Computed values

Crystal, Space group, System, Functional, Result
Pt₃SnPbTeS, "R3m, #160", 1/1 superlattice, DFT-PBE, mass density 10.73 g/cm3; average nearest-neighbor distance 2.506 angstrom; unit-cell edge length a 6.417 angstrom; c-axis length 13.94 angstrom; average nearest-neighbor distance around Pb (CN = 6) 3.160 angstrom; average nearest-neighbor distance around Sn (CN = 6) 2.990 angstrom
CoNiCu2, P2/m, 1 + 1 superlattice, DFT-PBE, mass density 8.880 g/cm3; average nearest-neighbor distance 2.463 angstrom; unit-cell edge length a 4.391 angstrom; cell length b 2.502 angstrom; c-axis length 8.333 angstrom; conventional-cell β 90.22 deg
Ga₄SbPAs₂, "Pm, #6", 1/1 superlattice, DFT-PBEsol, mass density 5.151 g/cm3; average nearest-neighbor distance 2.434 angstrom; unit-cell edge length a 7.008 angstrom; cell length b 4.044 angstrom; c-axis length 7.016 angstrom; conventional-cell β 109.5 deg
ZnCdTe₂, "P3m1, #156", 2/2 superlattice, DFT-PBE, mass density 5.471 g/cm3; average nearest-neighbor distance 2.743 angstrom; unit-cell edge length a 4.510 angstrom; c-axis length 14.92 angstrom; average nearest-neighbor distance around Zn (CN = 4) 2.722 angstrom; average nearest-neighbor distance around Cd (CN = 4) 2.830 angstrom
CsTaSe3, P63mc, -, DFT-r2SCAN, mass density 5.777 g/cm3; average nearest-neighbor distance 2.728 angstrom; unit-cell edge length a 7.689 angstrom; c-axis length 6.183 angstrom; average nearest-neighbor distance around Se (CN = 2) 2.614 angstrom
LaTaO4, C2/c, -, DFT-PBE, mass density 7.548 g/cm3; average nearest-neighbor distance 1.997 angstrom; unit-cell edge length a 7.285 angstrom; cell length b 11.57 angstrom; c-axis length 5.190 angstrom; conventional-cell β 129.5 deg
Au2CuPdIn3Sn, Pmm2, 3 + 3 superlattice, DFT-PBE, mass density 10.42 g/cm3; average nearest-neighbor distance 2.787 angstrom; unit-cell edge length a 3.602 angstrom; cell length b 12.90 angstrom; c-axis length 10.56 angstrom; average nearest-neighbor distance around Cu (CN = 9) 2.807 angstrom
Ni₃Sn₂BiSb, "Cm, #8", 1/1 superlattice, DFT-PBEsol, mass density 9.619 g/cm3; average nearest-neighbor distance 2.592 angstrom; unit-cell edge length a 12.26 angstrom; cell length b 4.057 angstrom; c-axis length 5.365 angstrom; conventional-cell β 105.7 deg